{"formula": "Sb5GaN4As2", "sg": "#157", "case": "with the lattice vectors of In5GaN4As2", "xc": "SevenNet-0 (machine-learned potential)", "lowest optical phonon at the zone centre (negative if imaginary) [cm⁻¹]": -70.73}
{"formula": "Ti4CN3", "sg": "Pmmm", "case": "+3% biaxial strain in the (001) plane", "xc": "GFN1-xTB (tight binding)", "volume [Å³ per atom]": 9.7}